DFT results

DFT-HSE06 run on diamond cubic elemental silicon, substitutional Te paired with O at an interstitial site (Te_Si–O_i), net magnetization 0 μB (q = +2), 1 μB (q = +1) finished: configuration-coordinate difference ΔQ between the q = +2 and q = +1 equilibrium geometries = 0.71 amu^½ Å, largest atomic displacement between the +2 and +1 charge states = 0.08 angstrom
TASK run on regular Si atom (as a self-trapping site) near the interface of SiO2 on Si3N4, distance to interface 1 = 2.4 Å, in a-Si3N4, N coordination number 4 (remark: one site in one model; the glass itself may hold the carrier; the same calculation in HSE06 missed its lab check) finished: Fermi level above the amorphous Si3N4 VBM at which charge states -1 and -2 have equal formation energy = 3.89 eV